1. an O vacancy with added 2 H near the interface of amorphous Al2O3 on amorphous InGa3Zn2O8, 0.4 Å into the amorphous Al2O3 from interface 2: HSE06 (remark: one site in one model; includes a wider rearrangement of the stack; a lower structure may be missing; not checked against measurements) dissociation energy into 2 separate interstitial H atoms 4.1 Å into amorphous Al$_{2}$O$_{3}$ (positive if bound), Fermi level at the conduction band minimum of amorphous InGa$_{3}$Zn$_{2}$O$_{8}$ 0.04 eV